Calculated properties

Compound	Symmetry	Case	Method	Remark	Result
ZnHgCd3S5	R3m	-	r2SCAN	-	theoretical smallest direct gap 0.980 eV
VKCs2F7	P4/mbm	-	PBE+U	-	net magnetic moment 0.09 μB per atom
Si2PN3	P21	-	M11-L	-	onset of strong absorption (10 per μm) 3.221 eV; reflectance at 589 nm 21.55 %; refractive index at 589 nm 2.733; extinction coefficient at 589 nm 0.000; refractive index at 193 nm 2.681; extinction coefficient at 193 nm 1.617
ZrNbW	Imma	-	PET-OMAD-S (machine-learned potential)	-	formation energy -0.03 eV per atom
Fe3TiHfAs2	R3m	-	r2SCAN	-	formation energy -0.36 eV per atom
Al6ScMg	P4/mmm	-0.5% biaxial strain in the (001) plane	r2SCAN	doubtful: the k-mesh, or the interpolation on it, may be too coarse	lattice constant c 4.103 Å; shortest distance from Mg to its first shell of neighbours 2.883 Å; longest distance from Mg to its first shell of neighbours 2.885 Å
Co10WNb	P312	at 3 GPa	optPBE-vdW	-	net magnetic moment 0.79 μB per atom
NbLu3O7	Pnma	-	LDA	doubtful: it includes the strain energy of another functional's geometry	formation energy -3.61 eV per atom